DFT results

Calculations on Ti2V3CrB2C4 (space group Amm2, #38) with DFT (PBEsol) yield a shear modulus of 206 GPa and a Young's modulus of 498 GPa.

With r2SCAN+rVV10, we obtain for HgBe4Te5 (space group I-4m2, #119) a shear modulus of 32 GPa and a Young's modulus of 82 GPa.

With r2SCAN meta-GGA, we obtain for orthorhombic MgGeN2 (space group Pna21) a shear modulus of 92 GPa and a Young's modulus of 232 GPa.

Calculations on Al35N36H3 (space group P3m1, #156) with r2SCAN meta-GGA yield a shear modulus of 125 GPa and a Young's modulus of 310 GPa.

With r2SCAN meta-GGA, we obtain for HfFe (space group Fd-3m) a shear modulus of 68 GPa and a Young's modulus of 175 GPa.

With r2SCAN meta-GGA, we obtain for KCa2La2Fe2TiSbO12 (space group P-1) a shear modulus of 48 GPa and a Young's modulus of 117 GPa.

Calculations on In2HfO5 (space group Pnma, #62) with r2SCAN meta-GGA yield a shear modulus of 64 GPa and a Young's modulus of 168 GPa.

Calculations on Na14Tl (space group P42/mnm, #136) with r2SCAN meta-GGA yield a shear modulus of 3 GPa and a Young's modulus of 8 GPa.

With r2SCAN meta-GGA, we obtain for Hf4CuAu3 (space group Pmm2) a shear modulus of 26 GPa and a Young's modulus of 75 GPa.

With r2SCAN meta-GGA, we obtain for CaCu3Zn3N (space group I4/mmm, #139) a shear modulus of 49 GPa and a Young's modulus of 128 GPa.

Calculations on Bi23MoSe30S6 (space group Cm, #8) with r2SCAN+rVV10 yield a shear modulus of 17 GPa and a Young's modulus of 42 GPa.

With r2SCAN+rVV10, we obtain for SbSe2 (space group C2/m) a shear modulus of 17 GPa and a Young's modulus of 42 GPa.